DFT results

Compound & System & Method & Remark & Initial-state O 1s core-level binding energy shift relative to the O average in the defect-free film [eV] & Change in the atom's initial-state O 1s binding energy on introducing the defect [eV] \\
\hline
amorphous InGaZnO4 & O atom (bonded to 2 Ga and 1 Zn; 3.30 Å from the defect) at an O vacancy holding one H (charge -1; as H on metal; the missing O was bonded to 2 In, 1 Ga and 1 Zn; nearest metals In at 1.6 Å, In at 2.0 Å, Zn at 2.2 Å, Ga at 3.3 Å and Ga at 3.4 Å) & r²SCAN & not checked against measurements; a learned potential made the glass; metals trap two of the electrons, and in HSE06 such forms are almost never as stable as charge +1; without the cell's charged background, about 0.2 eV higher per unit of positive charge; with the core hole its sign may differ & 0.18 & 0.11 \\